Compound & Symmetry & Case & Theory & E$_{strain}$ [meV/atom] & Uniaxial tensile stress (negative in compression) [GPa] \\
\hline
Sn7Si5 & P3m1 & +1.2% uniaxial strain along [11-20] & SevenNet-l3i5 (machine-learned potential) & 0.571 & 0.529 \\